DFT results

## Mg-Sc-Rh compound Mg4ScRh5 (space group P4/mmm)
HSE06 results
remark: doubtful
density of electronic states g(E) within roughly 0.2 eV on either side of the Fermi level: 0.357 states/eV per atom

## MgYAl (space group P-62m)
HSE12s results
density of electronic states g(E) within roughly 0.2 eV on either side of the Fermi level: 0.176 states/eV per atom

## Ta-Nb-Mo compound Ta4NbMo5 (space group P4/mmm), (110) face, 9.0 Å film
r2SCAN+D3(BJ)-ATM+SOC results
remark: doubtful
density of electronic states g(E) within roughly 0.2 eV on either side of the Fermi level: 0.731 states/eV per atom

## gold gallium antimonide Au2GaSb (space group I-42d), (110) face, 11.2 Å film
LDA results
density of electronic states g(E) within roughly 0.2 eV on either side of the Fermi level: 0.386 states/eV per atom

## Ta5Rh4Pd (space group P4/mmm), (101) surface, 5.6 Å film
vdW-DF-C09 results
remark: doubtful
density of electronic states g(E) within roughly 0.2 eV on either side of the Fermi level: 0.995 states/eV per atom

## Ba-Au-Ga-Al compound BaAu2GaAl (space group I-4m2), (100) face, 4.5 Å film
WC results
density of electronic states g(E) within roughly 0.2 eV on either side of the Fermi level: 0.985 states/eV per atom

## vanadium tungsten germanide VWGe4 (space group P4/mmm), (110) face, 4.6 Å film
r2SCAN results
remark: doubtful
density of electronic states g(E) within roughly 0.2 eV on either side of the Fermi level: 0.745 states/eV per atom

## Ag-Cu compound Ag5Cu3 (space group I4mm), (100) face, 3.9 Å film
HSE06 results
remark: doubtful
density of electronic states g(E) within roughly 0.2 eV on either side of the Fermi level: 0.223 states/eV per atom

## Sr-Cu compound Sr2Cu (space group I4/mmm)
r2SCAN results
density of electronic states g(E) within roughly 0.2 eV on either side of the Fermi level: 0.973 states/eV per atom
average electron speed at the Fermi level: 4.017 10⁵ m/s

## Cu8Sn (space group I4/mmm), (001) surface, 3.7 Å film
PBEsol results
density of electronic states g(E) within roughly 0.2 eV on either side of the Fermi level: 0.363 states/eV per atom

## fluorite-type PtSn2 (space group Fm-3m), (110) face, 4.6 Å film
PBEsol results
density of electronic states g(E) within roughly 0.2 eV on either side of the Fermi level: 0.673 states/eV per atom

## SrAg2GeSi (space group I4mm), (100) face, 4.4 Å film
LDA results
density of electronic states g(E) within roughly 0.2 eV on either side of the Fermi level: 0.596 states/eV per atom